Calculated properties

Formula; Space group; System; Functional; Remark; Result
PdAuF₆; No. 2; -; r²SCAN; -; "antiferromagnetic ordering temperature 15 K; T_MFA 21 K; Weiss temperature 7.3 K; magnon bandwidth 21 meV; largest spin-wave velocity 5.3 km/s; velocity of the slowest spin waves 1.7 km/s"
Ti2Zn3In3; Pmmm; -; r²SCAN; -; E_f -0.20 eV atom⁻¹
Ca2NiRhSb2; Ibam; -; r²SCAN; -; cell volume per atom 22.4 Å3/atom
Fe₇PtN₂; No. 225; -; r²SCAN; metallic, and in good metals electrons carry most of the heat; "Pugh's ductility index (B/G) 2.54; v_l 5.91 km/s; shear-wave speed c_s 3.00 km/s; v_m 3.37 km/s; Debye temperature 449 K; κ_ph,min 1.3 W m-1 K-1"
Ti₃Au₂In₃; No. 189; -; r²SCAN; -; "absolute value of the nuclear quadrupole coupling constant of indium 202 MHz; highest NQR transition frequency for In 33.3 MHz"
TiNbMoRh; P4mm; -; r²SCAN; -; "free-carrier plasma energy without interband screening 3.22 eV; minimum unscreened ħω_p over polarizations 2.42 eV; lowest-energy plasmon 11.31 eV; quasi-static Q_LSPR (−ε_1/ε_2) at 633 nm 0.19; fraction of incident sunlight absorbed by an opaque specimen 35 %; T_vis of a 10 nm film 13 %"
Li₂Pb(OH)₆; No. 14; -; r²SCAN; -; cell volume per atom 8.9 Å3/atom
HfTi₅Ru₆; No. 71; Mössbauer signal from 99Ru nuclei; r²SCAN; -; average Mössbauer isomer shift (IS) referenced to ruthenium metal 0.00 mm/s